Computed values

Q: What does LAK give for gaspéite (CNiO3) (remark: in its own antiferromagnetic order)?
A: The magnetic moment is 0.00 μB/atom.

Q: What does r²SCAN give for AuCu3-type LuPt3?
A: The magnetic moment is 0.00 μB/atom.

Task: estimate the revTPSS result for C14 Os2Y.
Answer: magnetic moment 0.00 μB/atom

Task: estimate the HSE result for AuCu3-type Al3U (remark: in its own antiferromagnetic order).
Answer: magnetic moment 0.00 μB/atom